Calculated properties

crystal	space group	theory	ΔHf [eV/atom]
Sm2Ti2O7	P21	r2SCAN meta-GGA	-3.63
InGaO3	Pnma	DFT-LDA	-1.99